DD-RSH-CAM predicts that the point defect Bi$_{\mathrm{Sc}}$ in monoclinic ScAl$_{7}$N$_{8}$ (Cm) (ordered alloy) has a nearest-neighbour Bi–N distance, charge state +2 of 2.04 Å, a Bi off-site displacement, q = +2 of 0.03 Å, a nearest-neighbour Bi–N distance, charge state +1 of 2.14 Å, a Bi off-site displacement, q = +1 of 0.07 Å, a nearest-neighbour Bi–N distance, charge state 0 of 2.16 Å and a Bi off-site displacement, q = 0 of 0.17 Å.